DFT results

Calculations on cubic OsS2 (osmium(IV) sulfide) in Pa-3 (temperature: 300, mass of: S, mass: 4.0) with Boltzmann equation in PET-MAD, on a structure that the potential relaxed and DFT didn't, with S's mass set to 4 yield a direction-averaged lattice thermal conductivity κ_lat at room temperature from the phonon BTE with a machine learning potential and one element's atomic mass altered of 71.27 W m-1 K-1, a largest eigenvalue of the κ_l tensor at room temperature (Peierls–Boltzmann equation, machine-learned force field, mass of one species rescaled) of 71.27 W m-1 K-1, a phonon thermal conductivity κ_ph in the lowest-κ direction at room temperature, from the Boltzmann equation with an ML potential and a modified mass for one element of 71.27 W m-1 K-1, a κ_lat anisotropy (max/min) at room temperature from the phonon BTE using an ML potential, with mass substitution on one element of 1.00, a MLIP-BTE mean phonon thermal conductivity κ_ph at room temperature with no isotopic disorder and the atomic mass of one element replaced of 76.51 W m-1 K-1 and an average fractional linewidth Γ/ω at room temperature from the ML-potential phonon BTE with a fictitious mass for one atomic species of 0.73 %.
With Boltzmann equation in PET-MAD, on a structure that the potential relaxed and DFT didn't, with Hg's mass set to 24, we obtain for trigonal HgAs2O6 in P-31m (temperature: 300, grain: 50, mass of: Hg, mass: 24.0) a direction-averaged lattice thermal conductivity κ_lat at room temperature from the phonon BTE with a machine learning potential and one element's atomic mass altered of 13.80 W m-1 K-1, a largest eigenvalue of the κ_l tensor at room temperature (Peierls–Boltzmann equation, machine-learned force field, mass of one species rescaled) of 17.95 W m-1 K-1, a phonon thermal conductivity κ_ph in the lowest-κ direction at room temperature, from the Boltzmann equation with an ML potential and a modified mass for one element of 5.50 W m-1 K-1, a κ_lat anisotropy (max/min) at room temperature from the phonon BTE using an ML potential, with mass substitution on one element of 3.27, a MLIP-BTE mean phonon thermal conductivity κ_ph at room temperature with no isotopic disorder and the atomic mass of one element replaced of 13.81 W m-1 K-1 and an average fractional linewidth Γ/ω at room temperature from the ML-potential phonon BTE with a fictitious mass for one atomic species of 1.28 %.
With Boltzmann equation in PET-MAD, on a structure that the potential relaxed and DFT didn't, with Hg's mass set to 134, we obtain for LiHg2InTe4 in I-4 (temperature: 300, mass of: Hg, mass: 134.0) a direction-averaged lattice thermal conductivity κ_lat at room temperature from the phonon BTE with a machine learning potential and one element's atomic mass altered of 1.32 W m-1 K-1, a largest eigenvalue of the κ_l tensor at room temperature (Peierls–Boltzmann equation, machine-learned force field, mass of one species rescaled) of 1.35 W m-1 K-1, a phonon thermal conductivity κ_ph in the lowest-κ direction at room temperature, from the Boltzmann equation with an ML potential and a modified mass for one element of 1.26 W m-1 K-1, a κ_lat anisotropy (max/min) at room temperature from the phonon BTE using an ML potential, with mass substitution on one element of 1.07, a MLIP-BTE mean phonon thermal conductivity κ_ph at room temperature with no isotopic disorder and the atomic mass of one element replaced of 1.32 W m-1 K-1 and an average fractional linewidth Γ/ω at room temperature from the ML-potential phonon BTE with a fictitious mass for one atomic species of 3.95 %.
With Boltzmann equation in PET-MAD, on a structure that the potential relaxed and DFT didn't, with Al's mass set to 9, we obtain for Heusler Fe2VAl (temperature: 300, mass of: Al, mass: 9.0) a direction-averaged lattice thermal conductivity κ_lat at room temperature from the phonon BTE with a machine learning potential and one element's atomic mass altered of 202.05 W m-1 K-1, a largest eigenvalue of the κ_l tensor at room temperature (Peierls–Boltzmann equation, machine-learned force field, mass of one species rescaled) of 202.05 W m-1 K-1, a phonon thermal conductivity κ_ph in the lowest-κ direction at room temperature, from the Boltzmann equation with an ML potential and a modified mass for one element of 202.05 W m-1 K-1, a κ_lat anisotropy (max/min) at room temperature from the phonon BTE using an ML potential, with mass substitution on one element of 1.00, a MLIP-BTE mean phonon thermal conductivity κ_ph at room temperature with no isotopic disorder and the atomic mass of one element replaced of 230.36 W m-1 K-1 and an average fractional linewidth Γ/ω at room temperature from the ML-potential phonon BTE with a fictitious mass for one atomic species of 0.10 %.